Simulation summary

| compound | symmetry | functional | remark | net spin moment [μB/atom] |
|---|---|---|---|---|
| rhombohedral Ho$_4$O$_5$Cl$_2$ | R$\bar{3}$m | r2SCAN+D4 | 4f moments left out | 0.00 |
| NaTlSe | Pnma | r²SCAN | - | 0.00 |
| Co3RhGe4 | R3 | r²SCAN | - | 0.00 |
| ZnPt(CN)4 | P-42m | r²SCAN | - | 0.00 |
| CsGeF3 | P21/m | r²SCAN | - | 0.00 |
| rhombohedral MgLi$_6$O$_4$ | R$\bar{3}$m | r²SCAN | - | 0.00 |
| AgGa2SbTe2 | Cmc21 | HSE06+D3 | - | 0.00 |
| tetragonal Pt$_4$SrSi$_4$ | I422 | r²SCAN | - | 0.00 |